{"compound": "Rb2PdSSe(100) slab", "space_group": "Imm2", "system": "5.6 Å thick", "method": "mBEEF", "WF [eV]": 3.1}
{"compound": "HfIrAl2(010) slab", "space_group": "Cmcm", "system": "4.8 Å thick", "method": "r2SCAN", "WF [eV]": 4.3}
{"compound": "Ti4TaAl5", "space_group": "P2/m", "system": "(110) surface, 7.7 Å film", "method": "optB88-vdW", "WF [eV]": 4.1}
{"compound": "SrAu4ZnIn(100) slab", "space_group": "I-4m2", "system": "3.5 Å thick", "method": "PBEsol", "remark": "doubtful", "WF [eV]": 4.9}